Simulation summary

| formula | case | theory | remark | result |
|---|---|---|---|---|
| the reaction HCOOH* → HCOO* + H* on Ru(10-11) | - | harmonic transition-state theory on optB88-vdW//rev-vdW-DF2 | the same calculation in rev-vdW-DF2 missed its lab check on barriers | log10 of the forward rate coefficient in s⁻¹ at 200 °C 11.8; log10 of the forward rate coefficient in s⁻¹ at 300 °C 12.3; log10 of the forward rate coefficient in s⁻¹ at 400 °C 12.7; log10 of the reverse rate coefficient in s⁻¹ per surface site at 300 °C, for unit coverages of the reacting species 1.3; log10 of the reaction probability per incident gas molecule at 300 °C 0.0 |
| reaction Al(C2H5)2(Cp)* → Al(C2H5)2* + (Cp)* on Al/Ir-terminated IrAl(110) | - | harmonic transition-state theory on RPBE//rev-vdW-DF2 | - | log10 of the forward rate coefficient in s⁻¹ at 200 °C 10.6; log10 of the forward rate coefficient in s⁻¹ at 300 °C 11.4; log10 of the forward rate coefficient in s⁻¹ at 400 °C 12.0; log10 of the reverse rate coefficient in s⁻¹ per surface site at 300 °C, for unit coverages of the reacting species 9.7; log10 of the reaction probability per incident gas molecule at 300 °C -0.4 |
| dissociation of adsorbed HCOOH into adsorbed HCOO and H on Ir(111) | - | harmonic transition-state theory on rev-vdW-DF2 | this method missed its lab check on barriers | log10 of the forward rate coefficient in s⁻¹ at 200 °C 10.0; log10 of the forward rate coefficient in s⁻¹ at 300 °C 10.5; log10 of the forward rate coefficient in s⁻¹ at 400 °C 10.9; log10 of the reverse rate coefficient in s⁻¹ per surface site at 300 °C, for unit coverages of the reacting species 5.1; log10 of the reaction probability per incident gas molecule at 300 °C -0.3 |
| dissociation of adsorbed CH$_3$C(N)NCH$_2$O into adsorbed CH$_3$C(N)NCHO and H on Cu(111) | - | harmonic transition-state theory on r²SCAN+rVV10//rev-vdW-DF2 | the same calculation in rev-vdW-DF2 missed its lab check on barriers | log10 of the forward rate coefficient in s⁻¹ at 200 °C 6.2; log10 of the forward rate coefficient in s⁻¹ at 300 °C 7.4; log10 of the forward rate coefficient in s⁻¹ at 400 °C 8.3; log10 of the reverse rate coefficient in s⁻¹ per surface site at 300 °C, for unit coverages of the reacting species 2.4 |
| SiH$_2$SiH$_2$* ⟶ 2 SiH$_2$* on tetragonal MoSi$_2$(112) with Si termination | - | harmonic transition-state theory on rev-vdW-DF2 | this method missed its lab check on barriers | log10 of the forward rate coefficient in s⁻¹ at 200 °C 2.7; log10 of the forward rate coefficient in s⁻¹ at 300 °C 4.4; log10 of the forward rate coefficient in s⁻¹ at 400 °C 5.5; log10 of the reverse rate coefficient in s⁻¹ per surface site at 300 °C, for unit coverages of the reacting species 3.1 |
| the reaction CH2CCCHCHCHCO* → CH2CCCHCHCH* + CO* on Rh(211) | - | harmonic transition-state theory on r²SCAN+rVV10//rev-vdW-DF2 | the same calculation in rev-vdW-DF2 missed its lab check on barriers; the slab's lower magnetic state isn't used | log10 of the forward rate coefficient in s⁻¹ at 200 °C 8.3; log10 of the forward rate coefficient in s⁻¹ at 300 °C 9.2; log10 of the forward rate coefficient in s⁻¹ at 400 °C 9.9; log10 of the reverse rate coefficient in s⁻¹ per surface site at 300 °C, for unit coverages of the reacting species 0.4 |
| reaction Mo((CH3)3CN)2(N(CH3)2)2* + H* → Mo((CH3)3CN)2(N(CH3)2)* + HN(CH3)2* on Mo/N-terminated β-Mo2N(001) | - | harmonic transition-state theory on optB88-vdW//rev-vdW-DF2 | the same calculation in rev-vdW-DF2 missed its lab check on barriers; the program warned about an electronic state; the saddle is only one stage's, and another may be higher; DFT didn't follow the whole path | log10 of the forward rate constant in s⁻¹ at 200 °C, per site at unit coverages -5.4; log10 of the forward rate constant in s⁻¹ at 300 °C, per site at unit coverages -2.1; log10 of the forward rate constant in s⁻¹ at 400 °C, per site at unit coverages 0.2; log10 of the reverse rate coefficient in s⁻¹ per surface site at 300 °C, for unit coverages of the reacting species -2.6 |
| the reaction MoF6* + H* → MoF5* + HF* on Mo(110) precovered with 5.3 H per nm² | 1.12 nm² cell | harmonic transition-state theory on RPBE//rev-vdW-DF2 | only an estimate, as no saddle converged; may be too fast, as any rise to the separated fragments isn't counted; further bonds break past the saddle | log10 of the forward rate constant in s⁻¹ at 200 °C, per site at unit coverages 4.4; log10 of the forward rate constant in s⁻¹ at 300 °C, per site at unit coverages 5.9; log10 of the forward rate constant in s⁻¹ at 400 °C, per site at unit coverages 7.0 |
| the reaction Co(acac)2* → Co(acac)* + acac* on Co(0001) | acac: acetylacetonate | harmonic transition-state theory on r²SCAN+rVV10//rev-vdW-DF2 | the same calculation in rev-vdW-DF2 missed its lab check on barriers; its magnetic state may differ from rev-vdW-DF2's; may be bound too weakly, as this method favours another spin; it probably has a faster way to split; only an estimate, as no saddle converged | log10 of the forward rate coefficient in s⁻¹ at 200 °C 2.6; log10 of the forward rate coefficient in s⁻¹ at 300 °C 4.3; log10 of the forward rate coefficient in s⁻¹ at 400 °C 5.5; log10 of the reverse rate coefficient in s⁻¹ per surface site at 300 °C, for unit coverages of the reacting species 2.7; log10 of the reaction probability per incident gas molecule at 300 °C 0.0 |
| elementary step TiI$_2$* → TiI* + I* over the silicon-terminated (021) facet of C49-phase TiSi$_2$ (axis convention a < c < b) | - | harmonic transition-state theory on optB88-vdW//rev-vdW-DF2 | the same calculation in rev-vdW-DF2 missed its lab check on barriers | log10 of the forward rate coefficient in s⁻¹ at 200 °C 8.0; log10 of the forward rate coefficient in s⁻¹ at 300 °C 8.8; log10 of the forward rate coefficient in s⁻¹ at 400 °C 9.3; log10 of the reverse rate coefficient in s⁻¹ per surface site at 300 °C, for unit coverages of the reacting species 7.4 |
| reaction of adsorbed H$_2$O with adsorbed O to form 2 adsorbed OH on silicon-terminated TaSi$_2$(10$\bar{1}$2) | - | harmonic transition-state theory on optB88-vdW//rev-vdW-DF2 | the same calculation in rev-vdW-DF2 missed its lab check on barriers; the surface itself rearranges | log10 of the forward rate constant in s⁻¹ at 200 °C, per site at unit coverages 10.4; log10 of the forward rate constant in s⁻¹ at 300 °C, per site at unit coverages 10.6; log10 of the forward rate constant in s⁻¹ at 400 °C, per site at unit coverages 10.7 |
| CHC(ads) → CH(ads) + C(ads) on Si-terminated Mo$_3$Si(110) | - | harmonic transition-state theory on RPBE//rev-vdW-DF2 | - | log10 of the forward rate coefficient in s⁻¹ at 200 °C -2.0; log10 of the forward rate coefficient in s⁻¹ at 300 °C 0.7; log10 of the forward rate coefficient in s⁻¹ at 400 °C 2.6; log10 of the reverse rate coefficient in s⁻¹ per surface site at 300 °C, for unit coverages of the reacting species 7.2 |
| dissociation of adsorbed CH$_3$CH into adsorbed CH$_3$ and CH on the Si-terminated NbSi$_2$(10$\bar{1}$2) surface | - | harmonic transition-state theory on optB88-vdW//rev-vdW-DF2 | the same calculation in rev-vdW-DF2 missed its lab check on barriers | log10 of the forward rate coefficient in s⁻¹ at 200 °C -5.4; log10 of the forward rate coefficient in s⁻¹ at 300 °C -2.2; log10 of the forward rate coefficient in s⁻¹ at 400 °C 0.1; log10 of the reverse rate coefficient in s⁻¹ per surface site at 300 °C, for unit coverages of the reacting species -6.6 |
| the reaction SiHI* → SiH* + I* on Si-terminated PtSi(011) (axes b < a < c) | - | harmonic transition-state theory on rev-vdW-DF2 | this method missed its lab check on barriers | log10 of the forward rate coefficient in s⁻¹ at 200 °C 10.9; log10 of the forward rate coefficient in s⁻¹ at 300 °C 11.2; log10 of the forward rate coefficient in s⁻¹ at 400 °C 11.4; log10 of the reverse rate coefficient in s⁻¹ per surface site at 300 °C, for unit coverages of the reacting species 7.6 |
| bond-breaking step that turns adsorbed Ti(NH$_3$)Br$_4$ into adsorbed Ti(NH$_2$)Br$_4$ plus hydrogen adatom on N/Ti-terminated TiN(100) | - | harmonic transition-state theory on optB88-vdW//rev-vdW-DF2 | the same calculation in rev-vdW-DF2 missed its lab check on barriers; a much lower path may exist | log10 of the forward rate coefficient in s⁻¹ at 200 °C -4.5; log10 of the forward rate coefficient in s⁻¹ at 300 °C -1.6; log10 of the forward rate coefficient in s⁻¹ at 400 °C 0.4; log10 of the reverse rate coefficient in s⁻¹ per surface site at 300 °C, for unit coverages of the reacting species 4.1 |
| the reaction SiBr3Cl* → SiBr3* + Cl* on Si-terminated TiSi(210) (axes b < c < a) | - | harmonic transition-state theory on optB88-vdW//rev-vdW-DF2 | the same calculation in rev-vdW-DF2 missed its lab check on barriers; the path may rise further; only an estimate, as no saddle converged | log10 of the forward rate coefficient in s⁻¹ at 200 °C 10.0; log10 of the forward rate coefficient in s⁻¹ at 300 °C 10.4; log10 of the forward rate coefficient in s⁻¹ at 400 °C 10.7; log10 of the reverse rate coefficient in s⁻¹ per surface site at 300 °C, for unit coverages of the reacting species -6.9; log10 of the reaction probability per incident gas molecule at 300 °C -0.1 |
| reaction Ni(CH3NC(CH3)NCH2)(Me-amd)* → Ni(Me-amd)* + CH3NC(CH3)NCH2* on Al/Ni-terminated NiAl(110) | Me-amd: N,N'-dimethylacetamidinate | harmonic transition-state theory on r²SCAN+rVV10//rev-vdW-DF2 | the same calculation in rev-vdW-DF2 missed its lab check on barriers | log10 of the forward rate coefficient in s⁻¹ at 200 °C 9.0; log10 of the forward rate coefficient in s⁻¹ at 300 °C 9.8; log10 of the forward rate coefficient in s⁻¹ at 400 °C 10.4; log10 of the reverse rate coefficient in s⁻¹ per surface site at 300 °C, for unit coverages of the reacting species 8.5 |
| the reaction AlCl2I* → AlCl2* + I* on Al/Sc-terminated Al3Sc(111) | - | harmonic transition-state theory on RPBE//rev-vdW-DF2 | - | log10 of the forward rate coefficient in s⁻¹ at 200 °C 11.5; log10 of the forward rate coefficient in s⁻¹ at 300 °C 11.7; log10 of the forward rate coefficient in s⁻¹ at 400 °C 11.8; log10 of the reverse rate coefficient in s⁻¹ per surface site at 300 °C, for unit coverages of the reacting species 9.9; log10 of the reaction probability per incident gas molecule at 300 °C 0.0 |
| elementary step CH$_3$* → CH$_2$* + H* on the Al-terminated (110) surface of γ-TiAl | - | harmonic transition-state theory on RPBE//rev-vdW-DF2 | - | log10 of the forward rate coefficient in s⁻¹ at 200 °C -1.1; log10 of the forward rate coefficient in s⁻¹ at 300 °C 1.1; log10 of the forward rate coefficient in s⁻¹ at 400 °C 2.6; log10 of the reverse rate coefficient in s⁻¹ per surface site at 300 °C, for unit coverages of the reacting species -0.1 |
| the reaction Ta(CH3O)3(NH)* → Ta(CH3O)3N* + H* on N-terminated ε-TaN(10-11) | - | harmonic transition-state theory on optB88-vdW//rev-vdW-DF2 | the same calculation in rev-vdW-DF2 missed its lab check on barriers | log10 of the forward rate coefficient in s⁻¹ at 200 °C 6.7; log10 of the forward rate coefficient in s⁻¹ at 300 °C 7.9; log10 of the forward rate coefficient in s⁻¹ at 400 °C 8.7; log10 of the reverse rate coefficient in s⁻¹ per surface site at 300 °C, for unit coverages of the reacting species -2.0 |
| reaction NH$_3$* + O* → NH$_2$* + OH* on the Co/Si-terminated CoSi$_2$(110) surface | - | harmonic transition-state theory on RPBE//rev-vdW-DF2 | the saddle has no imaginary mode on a rigid slab | log10 of the forward rate constant in s⁻¹ at 200 °C, per site at unit coverages 2.8; log10 of the forward rate constant in s⁻¹ at 300 °C, per site at unit coverages 4.4; log10 of the forward rate constant in s⁻¹ at 400 °C, per site at unit coverages 5.6; log10 of the reverse rate coefficient in s⁻¹ per surface site at 300 °C, for unit coverages of the reacting species 8.5 |
| reaction Ru(Me-amd)2(CO)* → Ru(Me-amd)(CO)* + Me-amd* on Al-terminated RuAl(100) | Me-amd: N,N'-dimethylacetamidinate | harmonic transition-state theory on optB88-vdW//rev-vdW-DF2 | the same calculation in rev-vdW-DF2 missed its lab check on barriers; the barrier may be too low, as DFT didn't follow the whole path | log10 of the forward rate coefficient in s⁻¹ at 200 °C 10.1; log10 of the forward rate coefficient in s⁻¹ at 300 °C 10.7; log10 of the forward rate coefficient in s⁻¹ at 400 °C 11.1; log10 of the reverse rate coefficient in s⁻¹ per surface site at 300 °C, for unit coverages of the reacting species 2.6 |
| EtCp–SiI bond cleavage in adsorbed cyclo[C(CH$_2$CH$_3$)(SiI)CHCHCHCH] on Si-terminated NiSi$_2$(111) (both fragments adsorbed) | - | harmonic transition-state theory on rev-vdW-DF2 | this method missed its lab check on barriers | log10 of the forward rate coefficient in s⁻¹ at 200 °C 6.6; log10 of the forward rate coefficient in s⁻¹ at 300 °C 7.9; log10 of the forward rate coefficient in s⁻¹ at 400 °C 8.8; log10 of the reverse rate coefficient in s⁻¹ per surface site at 300 °C, for unit coverages of the reacting species 7.2 |